{"compound": "Ba2Ca2PBiO", "space_group": "I4mm", "method": "vdW-DF2", "theoretical widest band gap in the vicinity of the Fermi level [eV]": 0.434, "theoretical energy gap between occupied and unoccupied states [eV]": 0.434}
{"compound": "SrLa2HfO6", "space_group": "R3, No. 146", "system": "neutral V_{La} defect (site 1 of 2), calculated in a cell of 40 atoms", "method": "HSE06", "theoretical widest band gap in the vicinity of the Fermi level [eV]": 3.256, "theoretical energy gap between occupied and unoccupied states [eV]": 2.292, "net magnetic moment of the simulation cell (spin only) [μ_B]": 3, "highest spin magnetic moment among all atomic sites [μ_B]": 0.580}
{"compound": "Na2HgSe2", "space_group": "I4/mmm", "system": "Ca substituting for Na, 1 in 10", "method": "PBEsol", "theoretical widest band gap in the vicinity of the Fermi level [eV]": 0.486, "theoretical energy gap between occupied and unoccupied states [eV]": 0.000}
{"compound": "CaSc4NiO8", "space_group": "R3m", "system": "Cl substituting for O (next to 1 Ni and 3 Sc), 1 in 16", "method": "RS-DDH", "theoretical widest band gap in the vicinity of the Fermi level [eV]": 2.992, "theoretical energy gap between occupied and unoccupied states [eV]": 2.992, "net magnetic moment of the simulation cell (spin only) [μ_B]": 3, "highest spin magnetic moment among all atomic sites [μ_B]": 1.728}